Computed values

When Cd3Zn3Te2S2Se2 (Cm) is calculated with GW (G0W0 from PBE), the calculated electronic band gap is 1.02 eV.

When P_S (5-fold site) in orthorhombic AlRbS2 (Ama2) (substitution level 1/16) is calculated with r²SCAN+D3(BJ), the total spin magnetic moment of the cell is 1 μB and the highest spin magnetic moment among all atomic sites is 0.445 μB.

We ran vdW-DF3-opt2 on Zn_Ag in tetragonal AgBaTeF (P4/nmm) (substitution level 1/8) (remark: doubtful: it includes the strain energy of another functional's geometry) and found that its energy of substitution is 1.00 eV.

When Mo_Zr (next to 3 N) in rhombohedral Zr3CN (R3m) (substitution level 1/21) is calculated with r²SCAN, the density of electronic states g(E) within roughly 0.4 eV on either side of the Fermi level is 0.501 states/eV per atom.

We ran GGA-PBEsol on Bi2O2Se (C2/c) and found that its calculated min. direct gap is 1.164 eV.

When cubic IrK2Br6 (Fm-3m) is calculated with HSE12s, the density of electronic states g(E) within roughly 0.4 eV on either side of the Fermi level is 0.840 states/eV per atom.

We ran r²SCAN on Al_Cd (site 2 of 3) in monoclinic ZnCdTe2 (C2) (substitution level 1/9) and found that its lattice parameter a is 6.339 Å, its lattice constant b is 19.00 Å, its c-axis lattice parameter is 6.326 Å, its average distance from the impurity site to the 4 nearest atoms is 2.670 Å and its relative variation of the volume per atom is -0.072 %.

We ran r²SCAN+rVV10 on cubic Ni3MgB (Pm-3m) (remark: doubtful: the average over energy may be far from the value at the Fermi level itself, and can even change the other way) and found that its density of electronic states g(E) within roughly 0.4 eV on either side of the Fermi level is 0.534 states/eV per atom.

We ran r²SCAN+rVV10 on neutral V_Mg (site 1 of 5) in tetragonal ZrMg14Ca (P4/mmm) (32-atom supercell) and found that its density of electronic states g(E) within roughly 0.4 eV on either side of the Fermi level is 0.555 states/eV per atom.

We ran r²SCAN-L on tetragonal Ir8V (I4/mmm) and found that its density of electronic states g(E) within roughly 0.2 eV on either side of the Fermi level is 0.866 states/eV per atom.

We ran r²SCAN+SOC on Mn_Mo in tetragonal Mo2Nb3 (I4/mmm) (substitution level 1/10) and found that its density of electronic states g(E) within roughly 0.4 eV on either side of the Fermi level is 0.747 states/eV per atom.

When scheelite-type MoBaO4 is calculated with HSE, the lattice parameter a is 5.621 Å and the c-axis lattice parameter is 12.81 Å. Experimentally, it has a = 5.62, c = 12.82 Å (scheelite, X-ray diffraction).

We ran v2-sregTM on tetragonal AlMnSi (P4/nmm) and found that its density of electronic states g(E) within roughly 0.2 eV on either side of the Fermi level is 0.334 states/eV per atom, its spin polarization near the Fermi level is -49.06 % and its highest spin magnetic moment among all atomic sites is 1.715 μB.

When P substituting for O (site 2 of 3) in CsLi2H3O3 (P21/m) (4.17% P) is calculated with DD-RSH-CAM (remark: doubtful), the calculated widest gap in the density of states around EF is 3.985 eV.

When a (100) film of Pt4Rh4Ru (about 8 Å thick, orientation given in the ordered crystal's axes, with palladium in place of the outermost platinum) is calculated with r²SCAN, the work function φ is 4.54 eV.

When tetragonal AlZn2MgCa (I-4m2) is calculated with SevenNet-l3i5 (machine-learned potential), the E_form is -0.24 eV atom⁻¹.